Computed values

MgLaCu2 (P63/mmc, #194), (10-10) surface, 4.0 Å thick film
functional: r²SCAN+SOC
remark: doubtful: it includes the strain energy of another functional's geometry
surface energy γ: 1.29 J/m²

Ti2VMo2 (R-3m, #166), (0001) surface, 13.5 Å thick film
functional: HSE06 hybrid DFT
remark: doubtful: it includes the strain energy of another functional's geometry
surface energy γ: 2.53 J/m²